- the gas-phase dissociative electron attachment e⁻ + SiF2(NEt2) → SiF(NEt2) + F⁻: B2GP-PLYP-D3(BJ)//ωB97X-D3(BJ) (remark: not checked against measurements) thermochemical threshold energy at 0 K 1.14 eV